With PBEsol, we obtain for Ge2Sb2Te5 [P1] (P1 order with 44% unlike pairs) (remark: doubtful: it includes the strain energy of another functional's geometry) a total energy with respect to the Cm-ordered phase of -2.300 meV per atom.
Calculations on GaAl2P3 [Cmc21] (Cmc21 order with 33% unlike pairs) with PBE yield a total energy with respect to the Cm-ordered phase of -0.517 meV per atom.
With rSCAN, we obtain for InGa2AlSb4 [P1] (P1 order with 56% unlike pairs) (remark: doubtful: it includes the strain energy of another functional's geometry) a total energy with respect to the Cm-ordered phase of 1.070 meV per atom.
Calculations on Ge₂BiSbTe₅ [P1] (P1 atomic arrangement with 33% mixed pairs) with LDA (remark: doubtful: it includes the strain energy of another functional's geometry) yield a total energy with respect to the Cm-ordered phase of -2.583 meV per atom.
With PBE, we obtain for SnGeBi₂Te₅ [P1] (P1 atomic arrangement with 56% mixed pairs) a total energy with respect to the Cm-ordered phase of 0.958 meV per atom.
Calculations on NbWCN [Pmn2₁] with optB86b-vdW (remark: doubtful: it includes the strain energy of another functional's geometry) yield a total energy with respect to the Cm-ordered phase of -11.14 meV per atom.
With LDA, we obtain for GaAlAs₂ [P1] (P1 configuration) (remark: doubtful: it includes the strain energy of another functional's geometry) a total energy with respect to the Cm-ordered phase of -0.017 meV per atom.
Calculations on ZnCd₃S₃Se [P1] (P1 atomic arrangement with 46% mixed pairs) with Stillinger-Weber (force field) yield a total energy with respect to the Cm-ordered phase of 0.180 meV per atom.
Calculations on Mg₂BrCl₃ [C2/m] with r2SCAN (remark: doubtful: it includes the strain energy of another functional's geometry) yield a total energy with respect to the Cm-ordered phase of -0.704 meV per atom.
With r2SCAN, we obtain for ScInN2 [P4/mmm] (remark: doubtful: it includes the strain energy of another functional's geometry) a total energy with respect to the Cm-ordered phase of 13.60 meV per atom.
With PBEsol, we obtain for WMoN2 [P-3m1] (remark: doubtful: it includes the strain energy of another functional's geometry) a total energy with respect to the Cm-ordered phase of 9.485 meV per atom.
With PBE, we obtain for GeSiN2O [Cc] (remark: doubtful: it includes the strain energy of another functional's geometry) a total energy with respect to the Cm-ordered phase of 7.190 meV per atom.
Calculations on InGaAlAs3 [Fdd2] with HSE06 (remark: doubtful: it includes the strain energy of another functional's geometry) yield a total energy with respect to the Cm-ordered phase of 3.967 meV per atom.
With PBEsol, we obtain for Zn₄S₂SeTe [P1] (P1 atomic arrangement with 50% mixed pairs) (remark: doubtful: it includes the strain energy of another functional's geometry) a total energy with respect to the Cm-ordered phase of 7.152 meV per atom.
Calculations on CdTaVO6 [P-1] (P-1 order with 67% unlike pairs) with PBE+U (remark: doubtful: it includes the strain energy of another functional's geometry) yield a total energy with respect to the Cm-ordered phase of -6.449 meV per atom.
Calculations on In₅NP₃As [Cc] (Cc atomic arrangement with 47% mixed pairs) with PBE+D3(BJ) yield a total energy with respect to the Cm-ordered phase of -0.015 meV per atom.
Calculations on Nb4As3P [P1] (P1 order with 50% unlike pairs) with vdW-DF-cx (remark: doubtful: it includes the strain energy of another functional's geometry) yield a total energy with respect to the Cm-ordered phase of 5.269 meV per atom.
Calculations on SnGeSi₆ [P1] (P1 atomic arrangement with 67% mixed pairs) with revTPSS (remark: doubtful: it includes the strain energy of another functional's geometry) yield a total energy with respect to the Cm-ordered phase of -0.955 meV per atom.
Calculations on Ga3P2As [Cc] with PBEsol yield a total energy with respect to the Cm-ordered phase of -2.606 meV per atom.
With PBE0, we obtain for Zn₂VAsO₇ [C2/m] (C2/m atomic arrangement with 0% mixed pairs) (remark: doubtful: it includes the strain energy of another functional's geometry) a total energy with respect to the Cm-ordered phase of 11.62 meV per atom.
Calculations on Li₃PSeS₃ [Ama2] with RPBE (remark: doubtful: it includes the strain energy of another functional's geometry) yield a total energy with respect to the Cm-ordered phase of 2.359 meV per atom.
Calculations on Ga₄PAs₂Sb [P1] (P1 atomic arrangement with 60% mixed pairs) with GFN1-xTB (tight binding) yield a total energy with respect to the Cm-ordered phase of -0.810 meV per atom.
With r2SCAN, we obtain for SnC₈Si [P1] (P1 atomic arrangement with 60% mixed pairs) (remark: doubtful: it includes the strain energy of another functional's geometry) a total energy with respect to the Cm-ordered phase of 26.89 meV per atom.